First-principles data

amorphous SiO2 with 4.1 OH per nm², band of the bend of OH bonded to Hf and Si (mixed with the Si-O stretch of OH bonded to Si; one mode per cell) at the reacting site before the step O-H* + O-Hf(OMe)3* → (O)2Hf(OMe)2* + MeOH (earlier: Hf(OMe)4 monomer binds at O-H and loses OMe as MeOH), 1.5 nm² cell by DFT-PBEsol (remark: not checked against measurements; one small patch, and a learned potential made the glass; rough, from few k-points) → infrared intensity per cell, sum of the two in-plane polarizations 390 km/mol